First-principles data

tetragonal Sn2Zn3P4Te [No. 119], temperature: 300 by Boltzmann equation in r2SCAN+rVV10 → mean lattice thermal conductivity in r2SCAN with dispersion forces at 300 K 19.0 W/(m K), lattice thermal conductivity in its worst direction at 300 K by the Boltzmann equation in r2SCAN 11.00 W/(m K), ratio of the best direction's lattice thermal conductivity to the worst's at 300 K by the Boltzmann equation in r2SCAN 2.09, mean width of the phonons, as a share of their frequency, at 300 K by the Boltzmann equation in r2SCAN 0.50 %, share of the lattice thermal conductivity that is tunnelling between modes at 300 K by the Boltzmann equation in r2SCAN 0.00 %
BeAl2Se4 [I-42m] by r2SCAN+rVV10 → density 4.05 g/cm³, energy above competing phases -9 meV/atom, cohesive energy 4.16 eV/atom